Q: What does LDA give for orthorhombic Pd2MgAs(001) (Cmcm) (14.4-Å-thick slab)?
A: The density of states within about 0.2 eV of the Fermi energy is 0.423 states/eV per atom.

Task: estimate the r²SCAN result for TiRu3Al2 (P4/mmm).
Answer: volume per atom 13.7 Å³/atom

Q: What does HSE give for Li substituting for Zn (site 2 of 4) in BeZn4Se3Te2 (Imm2) (1 in 12) (remark: doubtful)?
A: The net magnetic moment of the simulation cell (spin only) is 0.000 μB and the highest spin magnetic moment among all atomic sites is 0.000 μB.

Task: estimate the r2SCAN+rVV10 result for tetragonal Sn4Co(001) (I41/acd) (17.3-Å-thick slab).
Answer: surface energy per unit area 0.78 J/m^2